DFT results

Ra3MnSn2O9 in #164
functional: DFT-HSE06
calculated E_gap: 1.80 eV

KAgTeCl6 in #149
functional: r2SCAN+rVV10 shifted to the HSE06 gap
threshold energy for direct absorption of 1 per micrometer: 3.74 eV
calculated optical absorption onset relative to Eg: 0.08 eV
threshold energy for direct absorption of 10 per micrometer: 3.97 eV
direct absorption coefficient at 589 nm: 0.00 per μm
ideal solar cell efficiency η (thickness L = 0.5 μm, direct absorption): 0.5 %

YRu6As4 in #187
functional: DFT-r2SCAN
DOS at EF: 0.43 per eV per atom

ZrRhGe in Pnma
functional: DFT-r2SCAN
main component Vzz of the EFG tensor at Ge: 0.99 ×10²¹ V/m²
EFG asymmetry parameter η at the Ge site: 0.92
absolute value of eQV_zz/h at the germanium nucleus: 4.68 MHz
highest nuclear quadrupole resonance frequency of germanium: 0.724 MHz

K2MgSn2S6 in #12
functional: r2SCAN+rVV10
ΔHf: -1.08 eV/atom

Sr2CuO2F2 in #139
functional: DFT-HSE06
calculated min. direct gap: 3.79 eV

Rb2Se2O7 in #15
functional: DFT-r2SCAN
average atomic basin volume of rubidium from Bader analysis: 26.1 Å^3
average atomic basin volume of selenium from Bader analysis: 9.0 Å^3
average atomic basin volume of oxygen from Bader analysis: 18.5 Å^3

TlBi3F10 in #225
functional: r2SCAN shifted to the HSE06 gap with spin–orbit coupling
RI (long-wavelength limit): 1.87
high-frequency relative permittivity: 3.49
refractive index n (λ = 589 nm): 1.91
Abbe number (νd): 27
threshold energy for direct absorption of 1 per micrometer: 4.91 eV
calculated optical absorption onset relative to Eg: 0.02 eV

SrNi2Cu3 in #63
functional: DFT-r2SCAN
free-carrier plasma frequency: 3.05 eV
root-mean-square Fermi velocity: 2.81 ×10⁵ m/s
interconnect figure of merit ρλ: 16.2 ×10⁻¹⁶ Ω m²
ωp,min: 2.32 eV
ωp,max: 3.74 eV
resistivity scaling figure of merit ρλ for the best axis: 11.6 ×10⁻¹⁶ Ω m²

ordered Hf0.2Zr0.8Fe in #123
functional: DFT-r2SCAN
resistivity–mean free path product along the worst axis: 28.6 ×10⁻¹⁶ Ω m²

Zr2MoGe6 in #21
functional: DFT-r2SCAN
main component Vzz of the EFG tensor at Zr: 3.11 ×10²¹ V/m²
EFG asymmetry parameter η at the Zr site: 0.14
absolute value of eQV_zz/h at the zirconium nucleus: 13.3 MHz
highest nuclear quadrupole resonance frequency of zirconium: 3.96 MHz
main component Vzz of the EFG tensor at Mo: -3.59 ×10²¹ V/m²
EFG asymmetry parameter η at the Mo site: 0.35

Ag12Zn3Ga in P4/mmm
functional: DFT-r2SCAN
C_abs/V of a small sphere in water (400–700 nm): 27 μm²/μm³
C_abs/V of a small sphere in water (700–1350 nm): 1.2 μm²/μm³